{"formula": "molybdenum monophosphide", "sg": "P-6m2, no. 187", "case": "cadmium atom occupying a molybdenum lattice site (CdMo)", "xc": "RPBE on r2SCAN geometries", "remark": "not checked against measurements", "solution energy of Cd relative to bulk Cd and bulk Mo [eV]": 3.69}